DFT results

crystal & symmetry & case & method & result \\
\hline
TaMg2N3 & C2/c & - & mBEEF & volume per atom 12.1 Å³ per atom \\
MoV4Si3 & I4/mcm & keeping the Nb4MoSi3 lattice & r²SCAN & DOS within ~0.4 eV of E_F 0.845 states/eV per atom \\
Li4BaSb2 & R-3m & [0001], [11-20] shear strain component = +4.5% & GW (G0W0 from r2SCAN) & E_onset (α = 10 μm⁻¹) 2.280 eV; reflectance R at λ = 589 nm 31.87 %; RI at 589 nm 3.591; Im(ñ) at 589 nm 0.082; RI at 193 nm 1.099; Im(ñ) at 193 nm 2.128 \\
Ba5SnS6 & C2/m & +3% biaxial strain in the (100) plane & AM05 & calculated E_g (direct) 2.427 eV \\
Ti2Ir & Fd-3m & - & SevenNet-l3i5 (machine-learned potential) & lowest optical-branch frequency at the BZ center (negative for an imaginary mode) 45.52 cm-1 \\
2H-AlCuO2 & P63/mmc & +1% equibiaxial strain in (10-10) & HSEsol & calculated E_g (direct) 3.903 eV \\
NbMn8Co3 & P3m1 & - & GGA-PBEsol & length of lattice vector a 4.558 Å; unit-cell edge length c 7.433 Å; ρ_calc 8.807 g/cm^3; ⟨d_NN⟩ 2.333 Å \\
VBAsO & P4/nmm & - & MACE-MPA-0 (machine-learned potential) & volume per atom 13.8 Å³ per atom \\
C7H7NO2S4 & P21/c & 2 GPa & rVV10 & calculated E_g (direct) 1.252 eV \\
PdMn3 & P-4m2 & - & LDA & net magnetization 0.00 μB per atom \\
MoNb2TaS8 & Pmm2 & - & r2SCAN+D3(BJ) & volume per atom 19.1 Å³ per atom \\
Sr2Cu3GaSn4 & P-4m2 & - & PET-MAD-S 1.6 (machine-learned potential) & volume per atom 22.6 Å³ per atom \\